Relaxed structures from a DFT study of CH3OH adsorbed on Mo(321) precovered with 3.6 N(CH3)2 per nm²

They can include metastable forms and reference structures, such as a clean host or a free molecule. Learned potentials proposed many of the starting structures, and made any amorphous part.

A slab (C9H28Mo66N4O), relaxed in rev-vdW-DF2 with the first 30 atoms held:
108
Lattice="9.9571 0 0 -1.9914 11.1768 0 0 0 27.5" pbc="T T F"
Mo 0 0 6
Mo 7.966 1.863 6
Mo 5.974 3.726 6
Mo 3.983 5.588 6
Mo 1.991 7.451 6
Mo 0 9.314 6
Mo 2.987 0.532 6.841
Mo 0.996 2.395 6.841
Mo 8.961 4.258 6.841
Mo 6.97 6.121 6.841
Mo 4.978 7.983 6.841
Mo 2.987 9.846 6.841
Mo 5.974 1.065 7.683
Mo 3.983 2.927 7.683
Mo 1.991 4.79 7.683
Mo 0 6.653 7.683
Mo 7.966 8.516 7.683
Mo 5.974 10.379 7.683
Mo 8.961 1.597 8.525
Mo 6.97 3.46 8.525
Mo 4.978 5.322 8.525
Mo 2.987 7.185 8.525
Mo 0.996 9.048 8.525
Mo -0.996 10.911 8.525
Mo 3.983 0.266 9.366
Mo 1.991 2.129 9.366
Mo 0 3.992 9.366
Mo 7.966 5.854 9.366
Mo 5.974 7.717 9.366
Mo 3.983 9.58 9.366
Mo 6.985 0.812 10.213
Mo 4.99 2.666 10.227
Mo 3.011 4.537 10.213
Mo 1.01 6.403 10.222
Mo -0.977 8.254 10.224
Mo 6.992 10.121 10.207
Mo 0.035 1.306 11.052
Mo 7.997 3.173 11.055
Mo 6.014 5.038 11.072
Mo 4.013 6.905 11.07
Mo 2.027 8.76 11.065
Mo 0.048 10.62 11.069
Mo 1 3.74 11.819
Mo 4.978 9.328 11.821
Mo 4.993 0.008 11.916
Mo 2.986 1.893 11.88
Mo -0.987 5.61 11.912
Mo 6.973 7.482 11.892
Mo 7.963 0.48 12.754
Mo 5.953 2.37 12.787
Mo 3.972 4.202 12.794
Mo 1.984 6.064 12.755
Mo -0.022 7.945 12.806
Mo 7.966 9.8 12.77
Mo 1.013 1.121 13.433
Mo 8.959 2.975 13.43
Mo 5.033 6.714 13.446
Mo 6.953 4.846 13.451
Mo 3.001 8.551 13.521
Mo 0.997 10.462 13.463
Mo 1.994 3.429 14.307
Mo -0.017 5.23 14.275
Mo 6.029 9.055 14.321
Mo 4.029 10.859 14.273
Mo 3.972 1.561 14.469
Mo 7.983 7.196 14.46
H 6.866 2.231 15.812
H -1.342 10.05 15.776
O 2.823 8.096 15.873
N 5.363 0.747 15.996
N -0.937 6.041 16.031
H 2.411 6.1 16.044
H 4.145 6.46 15.954
N 7.179 8.514 16.047
H 3.607 8.699 15.976
N 2.854 2.579 16.074
H 7.563 4.5 16.19
H 1.378 1.068 16.298
H 4.326 4.078 16.347
C 3.184 6.803 16.384
H 0.453 7.605 16.393
C 6.411 1.6 16.587
C 7.962 9.652 16.566
H 1.929 10.521 16.685
C 8.282 5.043 16.824
H 5.958 6.979 16.848
C 1.884 1.837 16.9
C 3.569 3.533 16.932
C -0.099 6.831 16.943
H 7.295 10.467 16.912
H 7.207 0.972 17.037
C 2.758 11.132 17.07
C 6.436 7.914 17.163
H 1.113 2.521 17.307
H 8.977 4.3 17.264
H 6 2.244 17.387
H 2.867 4.26 17.385
H -1.371 9.339 17.425
H 0.626 6.177 17.465
H 3.245 6.834 17.486
H 5.655 8.605 17.543
H 3.506 10.455 17.532
H 7.731 5.521 17.655
H -0.715 7.315 17.724
H 2.382 1.344 17.756
H 4.071 3.008 17.766
H 4.369 0.611 17.876
H 7.112 7.694 18.012

A slab (C9H28Mo66N4O), relaxed in rev-vdW-DF2 with the first 30 atoms held:
108
Lattice="9.9571 0 0 -1.9914 11.1768 0 0 0 27.5" pbc="T T F"
Mo 0 0 6
Mo 7.966 1.863 6
Mo 5.974 3.726 6
Mo 3.983 5.588 6
Mo 1.991 7.451 6
Mo 0 9.314 6
Mo 2.987 0.532 6.841
Mo 0.996 2.395 6.841
Mo 8.961 4.258 6.841
Mo 6.97 6.121 6.841
Mo 4.978 7.983 6.841
Mo 2.987 9.846 6.841
Mo 5.974 1.065 7.683
Mo 3.983 2.927 7.683
Mo 1.991 4.79 7.683
Mo 0 6.653 7.683
Mo 7.966 8.516 7.683
Mo 5.974 10.379 7.683
Mo 8.961 1.597 8.525
Mo 6.97 3.46 8.525
Mo 4.978 5.322 8.525
Mo 2.987 7.185 8.525
Mo 0.996 9.048 8.525
Mo -0.996 10.911 8.525
Mo 3.983 0.266 9.366
Mo 1.991 2.129 9.366
Mo 0 3.992 9.366
Mo 7.966 5.854 9.366
Mo 5.974 7.717 9.366
Mo 3.983 9.58 9.366
Mo 6.989 0.793 10.223
Mo 4.992 2.664 10.223
Mo 3.011 4.533 10.209
Mo 1.008 6.399 10.214
Mo -0.975 8.255 10.215
Mo 6.994 10.114 10.218
Mo 0.034 1.308 11.058
Mo 7.998 3.167 11.056
Mo 6.006 5.046 11.077
Mo 4.016 6.88 11.054
Mo 2.035 8.766 11.066
Mo 0.044 10.62 11.073
Mo 0.996 3.735 11.82
Mo 4.997 0.026 11.908
Mo 2.991 1.892 11.876
Mo -0.979 5.596 11.888
Mo 6.965 7.47 11.885
Mo 5.018 9.275 11.891
Mo 7.983 0.476 12.769
Mo 5.969 2.372 12.786
Mo 3.993 4.208 12.79
Mo 1.987 6.063 12.752
Mo -0.006 7.954 12.777
Mo 7.989 9.82 12.78
Mo 1.007 1.114 13.449
Mo 8.965 2.971 13.448
Mo 2.98 8.572 13.425
Mo 6.979 4.823 13.454
Mo 0.986 10.469 13.476
Mo 4.999 6.651 13.579
Mo 1.985 3.453 14.292
Mo 0.029 5.264 14.27
Mo 8.04 7.155 14.328
Mo 5.927 8.968 14.339
Mo 3.967 10.895 14.259
Mo 3.96 1.575 14.464
H 6.833 11.04 15.477
H 2.984 8.269 15.641
N 4.976 7.431 15.656
H 6.713 2.369 15.855
N 5.325 0.769 15.997
N -0.718 6.284 16.009
H 0.546 7.986 15.998
N 2.854 2.63 16.058
O 6.528 10.332 16.119
H 4.257 4.202 16.209
H 6.816 6.608 16.291
C 3.675 7.675 16.282
H 1.511 1.032 16.384
H 8.065 4.585 16.521
H 3.165 6.723 16.52
H -1.417 9.87 16.482
C 6.305 1.684 16.612
C 5.798 6.779 16.674
C 0.133 7.257 16.711
H 1.986 10.439 16.652
C 3.513 3.689 16.835
C 1.936 1.885 16.932
C 8.731 5.319 17
H 5.393 5.795 16.98
C 7.601 10.033 17.036
H 7.14 1.107 17.054
C 2.769 11.098 17.056
H 2.777 4.437 17.195
H 0.971 6.745 17.223
H 3.784 8.262 17.218
H 1.103 2.53 17.275
H 5.837 2.274 17.421
H -0.387 4.772 17.472
H -0.447 7.796 17.487
H 3.561 10.474 17.515
H 5.871 7.408 17.586
H 7.325 9.119 17.575
H 4.016 3.269 17.728
H 2.461 1.507 17.83
H 8.174 5.831 17.811
H 7.717 10.863 17.752
H 4.324 0.539 17.863

A slab (C9H28Mo66N4O), relaxed in rev-vdW-DF2 with the first 30 atoms held:
108
Lattice="9.9571 0 0 -1.9914 11.1768 0 0 0 27.5" pbc="T T F"
Mo 0 0 6
Mo 7.966 1.863 6
Mo 5.974 3.726 6
Mo 3.983 5.588 6
Mo 1.991 7.451 6
Mo 0 9.314 6
Mo 2.987 0.532 6.841
Mo 0.996 2.395 6.841
Mo 8.961 4.258 6.841
Mo 6.97 6.121 6.841
Mo 4.978 7.983 6.841
Mo 2.987 9.846 6.841
Mo 5.974 1.065 7.683
Mo 3.983 2.927 7.683
Mo 1.991 4.79 7.683
Mo 0 6.653 7.683
Mo 7.966 8.516 7.683
Mo 5.974 10.379 7.683
Mo 8.961 1.597 8.525
Mo 6.97 3.46 8.525
Mo 4.978 5.322 8.525
Mo 2.987 7.185 8.525
Mo 0.996 9.048 8.525
Mo -0.996 10.911 8.525
Mo 3.983 0.266 9.366
Mo 1.991 2.129 9.366
Mo 0 3.992 9.366
Mo 7.966 5.854 9.366
Mo 5.974 7.717 9.366
Mo 3.983 9.58 9.366
Mo 6.984 0.814 10.219
Mo 4.992 2.667 10.226
Mo 3.01 4.534 10.212
Mo 1.01 6.402 10.22
Mo -0.981 8.255 10.224
Mo 6.992 10.122 10.21
Mo 0.034 1.306 11.059
Mo 7.997 3.172 11.063
Mo 6.016 5.036 11.077
Mo 4.017 6.893 11.061
Mo 2.024 8.761 11.064
Mo 0.043 10.623 11.074
Mo 0.997 3.739 11.815
Mo 4.978 9.327 11.814
Mo 4.988 0.02 11.914
Mo 2.985 1.891 11.885
Mo -0.986 5.608 11.914
Mo 6.968 7.48 11.885
Mo 7.957 0.475 12.764
Mo 5.951 2.365 12.805
Mo 3.976 4.203 12.787
Mo 1.984 6.063 12.766
Mo -0.024 7.953 12.805
Mo 7.961 9.795 12.778
Mo 1.014 1.122 13.447
Mo 8.962 2.973 13.44
Mo 2.991 8.561 13.443
Mo 6.957 4.862 13.466
Mo 4.999 6.713 13.454
Mo 0.986 10.451 13.467
Mo 2 3.435 14.306
Mo 0.002 5.236 14.268
Mo 5.99 9.029 14.304
Mo 3.993 10.827 14.271
Mo 3.985 1.576 14.477
Mo 7.976 7.18 14.469
N 5.26 0.623 16.012
H 6.678 2.201 16.011
N -0.744 6.196 16.008
H 0.666 7.784 16.034
N 7.047 8.394 16.043
H -1.433 9.916 15.978
N 2.984 2.719 16.054
H 4.409 4.294 16.088
H 1.637 1.147 16.529
H 7.787 4.695 16.489
H 1.846 10.303 16.518
H 5.691 6.866 16.618
C 6.245 1.469 16.708
C 0.249 7.023 16.711
C 7.794 9.492 16.684
C 3.683 3.812 16.759
C 2.093 2.029 17.003
C 8.587 5.276 16.973
C 6.185 7.75 17.046
H 7.111 10.303 17.007
C 2.648 10.89 16.99
H 7.069 0.849 17.114
H 2.963 4.572 17.117
H 1.082 6.389 17.071
H 1.282 2.7 17.345
H -0.622 4.565 17.376
H 5.403 8.45 17.4
H 3.4 10.183 17.395
H 5.777 2.002 17.556
H -0.208 7.528 17.587
H 8.325 9.126 17.584
H 4.21 3.422 17.651
H 4.219 0.277 17.843
H 8.158 5.831 17.828
H 3.19 7.075 17.785
H 2.654 1.706 17.9
H 6.776 7.439 17.93
C 3.34 6.91 18.868
H 4.314 6.425 19.012
H 1.486 6.427 19.29
O 2.363 6.031 19.425
H 3.358 7.889 19.379
